Ta4Ni2N (space group Fd-3m) / r2SCAN / formation energy -0.68 eV atom⁻¹
Pb2Pa2O7 (space group Fd-3m) / DD-RSH-CAM with spin-orbit coupling / computed Eg^dir − Eg (DD-RSH-CAM) 0.04 eV
MnPt4Cu3 (space group I4/mmm), (114) surface / r2SCAN / F adsorption energy (r2SCAN) -0.209 eV
Mo8ClF47 (space group I4mm) / HSE06+D3 / computed E_gap 4.23 eV